LiNiCuSi in F$\bar{4}$3m, cubic by r2SCAN -> formation energy -0.3 eV per atom
double perovskite Sr$_2$ScNbO$_6$ in P2$_1$/c, monoclinic by r2SCAN -> formation energy -3.4 eV per atom
Al$_5$As$_3$Se$_3$ in Pmc2$_1$, orthorhombic by r2SCAN+rVV10 -> formation energy -0.8 eV per atom
Mg$_3$Pd$_6$Ga$_2$Sb in I4/mmm, tetragonal by PBEsol -> formation energy -0.6 eV per atom
KScGeO$_4$ in Pnma, orthorhombic, spin-paired calculation by r2SCAN+rVV10 -> formation energy -2.6 eV per atom
MgNb$_2$O$_5$ in Cmcm, orthorhombic by r2SCAN -> formation energy -2.7 eV per atom
BiMg$_3$Al$_5$Te$_9$ in P1, triclinic by r2SCAN+rVV10 -> formation energy -0.6 eV per atom
TlV15F48 in P-1 by r2SCAN+U -> formation energy -3.1 eV per atom